Computed values

1. ZrSnMoSe₆ in P3̄1c: rev-vdW-DF2 (remark: doubtful: the cell and its end members may not have kept one structure) energy of mixing from ZrSn2Se6 and ZrMo2Se6 in the P-31c structure 22.79 meV/atom